With SevenNet-0 (machine-learned potential), we obtain for HgMg4S5 (space group I-4) a formation energy of -1.15 eV/atom.
Calculations on CrGaBr2F (space group P4/mmm) (ferromagnetic (001) planes stacked antiferromagnetically) with hybrid DFT (HSE06) (remark: doubtful: it includes the strain energy of another functional's geometry) yield an energy relative to the ferromagnetic start of -20.21 meV per Cr atom.
Calculations on vanadium molybdenum boride (VMoB2) (space group Amm2) with SevenNet-0 (machine-learned potential) yield a volume of 9.8 Å³/atom.
With DFT-PBEsol, we obtain for intermetallic HfRhAgSn (space group F-43m) a lowest optical phonon at the zone centre (negative if imaginary) of 97.50 cm⁻¹.